Computed values

HfZrNb4Mo2B8 in P2/m by r²SCAN => average distance from Zr to its 6 nearest neighbors 2.395 Å, average distance from Hf to its 6 nearest neighbors 2.385 Å
TaNb2MoS8 in Pmm2, neutral missing S atom (VS) (site 2 of 4), supercell of 24 atoms by HSE06+D3(BJ) => density of states within about 0.4 eV of the Fermi energy 0.301 states/eV per atom
HfRuNiSi2 in I-4m2, (100) face, 3.8 Å slab by r²SCAN+rVV10 => density of states within about 0.2 eV of the Fermi energy 0.425 states/eV per atom
Re2SSe3 in P-1, substitutional Br on the Se site (BrSe) (site 2 of 3), 1/18 substitution by r²SCAN+D3(BJ)-ATM => substitution energy 0.9 eV
SrMgGa4 in P6/mmm, (11-20) face, 9.1 Å slab by GGA-PBEsol => surface energy per unit area 0.8 J/m²
Ga4Al4N7P in Pm by HSE (remark: doubtful) => calculated largest eigenvalue gap in the neighborhood of the Fermi level 0.731 eV
Sc5In2Al in Fmmm, substitutional Si on the Al site (SiAl), 1/4 substitution by r²SCAN+D3(BJ)+SOC => density of states within about 0.4 eV of the Fermi energy 1.086 states/eV per atom
YbCrO3 in Pnma by TPSSh (remark: 4f levels left out; 4f moments left out) => calculated largest eigenvalue gap in the neighborhood of the Fermi level 3.095 eV, calculated gap between the highest occupied and lowest unoccupied levels 3.095 eV, maximum site-projected spin moment 2.785 μ_B; vs experimental value: ordered moment 2.8 μB (orthorhombic perovskite, for Cr, neutron diffraction)
Pb4SnTe5 in Immm, neutral missing Pb atom (VPb) (site 1 of 2), vs. pure elements, 30 atoms/cell by r²SCAN+SOC (remark: doubtful: it includes the strain energy of another functional's geometry) => E_f 1.5 eV
VFe2Zn3 in P4/mmm by r²SCAN => lattice constant a 2.550 Å, cell length c 11.82 Å, density 7.754 g/cm3, mean NN distance 2.550 Å, average distance from Fe to its 12 nearest neighbors 2.614 Å
CrNiN2 in I-42d, (110) face, 7.6 Å slab by GGA-PBEsol => calculated bandgap 0.0 eV
Fr2NiCl6 in Fm-3m, (110) face, 3.6 Å slab by r²SCAN => electron affinity 5.5 eV
CaCu3Ir4O12 in Im-3, substitutional Au on the Cu site (AuCu), 1/6 substitution by GGA-PBEsol => substitution energy 1.5 eV
RbLiAg2Br4 in I222, neutral antisite Ag on the Rb sublattice (AgRb), vs. pure elements, 32 atoms/cell by PET-OMat-S+D3(BJ) (machine-learned potential) => E_f 3.9 eV
MgLuAlO4 in R3m, neutral O vacancy (next to 1 Al), 28-atom cell, from the pure elements by GGA-PBEsol => E_f 6.6 eV
two-layer pseudowollastonite (CaSiO3) in C2/c, Se substituting for Si (site 1 of 2), 1 in 6 by r²SCAN+rVV10 => substitution energy 8.5 eV